Calculated properties

Formula	Space group	Theory	Remark	Result
Ba2SrCaS4	P2/m	r²SCAN	without LO-TO splitting	highest optical phonon frequency at Γ 252 cm⁻¹
Pt4NbV3	I4/mmm	r²SCAN	-	computed bandgap 0.00 eV
PbB2HfO6	R-3	r²SCAN	-	softest optical mode frequency at q = 0 (negative if unstable) 71.01 cm⁻¹
KLi2As	R3m	PET-OMat-S (machine-learned potential)	-	formation energy -0.58 eV/atom